PdNi2Al3(101) surface (P4/mmm) (13.8-Å-thick slab) was studied in HISS (remark: doubtful: it includes the strain energy of another functional's geometry), where its surface formation energy equals 2.21 J/m².
Within HISS, Ca2Pt2In(010) surface (C2/c) (8.5-Å-thick slab) (remark: doubtful: it includes the strain energy of another functional's geometry) is found to have a surface formation energy of 0.96 J/m².
Within MACE-MPA-0 (machine-learned potential), the (101) surface of Ti2RuNi2Al5 (P4/mmm) (8.6 Å film) is found to have a surface formation energy of 2.20 J/m².
Within optB88-vdW, BaScAs(101) surface (P4/nmm) (15.9-Å-thick slab) (remark: doubtful: it includes the strain energy of another functional's geometry) is found to have a surface formation energy of 0.86 J/m².
Ni5Ga6(001) surface (Immm) (5.9-Å-thick slab) was studied in DFT-HSE06 (remark: doubtful: it includes the strain energy of another functional's geometry), where its surface formation energy equals 1.28 J/m².
TiRh5(100) surface (Cmmm) (3.8-Å-thick slab) was studied in DFT-PBEsol, where its surface formation energy equals 2.82 J/m².
Within SevenNet-l3i5+D3(BJ) (machine-learned potential), Ca3N2(10-11) surface (P-3m1) (14.8-Å-thick slab) is found to have a surface formation energy of 0.86 J/m².
Ti8Ta6Al(0001) surface (R-3) (11.2-Å-thick slab) was studied in DFT-r2SCAN, where its surface formation energy equals 2.11 J/m².